Simulation summary

Formula	Symmetry	Case	Theory	Result	lab value
Ca5Pd9B2Bi2	P-6m2	-	DFT-r2SCAN	magnetic moment per atom 0.0 μB per atom	-
Cs4Ti2S7	C2	-	r²SCAN+rVV10	volume 30 Å3/atom	-
Tl2CuNiCl6	P4/mmm	-	DFT-r2SCAN	magnetic moment per atom 0.0 μB per atom	-
Cs2NbVBr6	Pmm2	-	r²SCAN+U+rVV10	volume 31 Å3/atom	-
sodium perrhenate	Cmcm	start: r²SCAN	G0W0 from r²SCAN	G0W0-corrected r2SCAN minimum direct band gap 7.72 eV; energy difference between the lowest direct and fundamental quasiparticle gaps (G₀W₀, r²SCAN starting point) 0.00 eV	-
SrMn2SiP	P4/mmm	-	DFT-PBE	maximum on-site magnetic moment 1.65 μ_B; μ_0M_s 0.00 T; modulus of the electron spin polarization P(E_F) 0.0 %; E(lowest non-FM order) − E(FM) -10 meV per magnetic atom	-
rubidium hexafluorocobaltate(III)	C2/m	element: Co	PBEsol+U+V	mean U_LR 5.42 eV; average metal–ligand intersite Hubbard V from linear response 1.54 eV; PBEsol+U+V d-orbital weight at the VBM 20 %	-
Pt4Se3Cl2	P-3m1	-	r²SCAN+rVV10	magnetic moment per atom 0.0 μB per atom	-
BeNi2F9	P1	-	r²SCAN+U	formation energy from the elements -2.0 eV/atom	-
Ca3CdO4	Cmmm	-	DFT-r2SCAN	formation energy from the elements -2.7 eV/atom	-
TlAlF4	Cmc21	-	DFT-HSE06	calculated smallest direct gap 5.14 eV	-
LaMgIr2Si	P4/nmm	-	DFT-PBE	volume 19 Å3/atom	-
Ti2SnSb3	Cmcm	-	DFT-r2SCAN	G 48 GPa; elastic modulus (E) 123 GPa	-
LaAu2Sb	R-3m	treated as non-magnetic	DFT-r2SCAN	G 17 GPa; elastic modulus (E) 47 GPa	-
BeTi2O3	P-62m	-	r²SCAN+U	bulk elastic modulus 164 GPa	-
CaTa2O6	Pmc21	compare: structure	DFT-PBEsol	GGA-PBEsol bandgap E_g 3.05 eV	CaTa2O6 (phase not stated): band gap 4.0 eV